DFT-r2SCAN predicts that Cs2Rh2NiS4 (space group Cm) has a ΔE relative to the Fmmm configuration of 3.141 meV/atom.

DFT-PBEsol predicts that AgCu3O4 (space group P2, #3) has a ΔE relative to the Fmmm configuration of 19.60 meV/atom.

rev-vdW-DF2 gives PbIn3Ru2 (space group Pmma, #51) (remark: doubtful: it includes the strain energy of another functional's geometry) a ΔE relative to the Fmmm configuration of 0.542 meV/atom.

TM predicts that Cs2Ca2H2Cl3F (space group Cmme) (remark: doubtful: it includes the strain energy of another functional's geometry) has a ΔE relative to the Fmmm configuration of -0.601 meV/atom.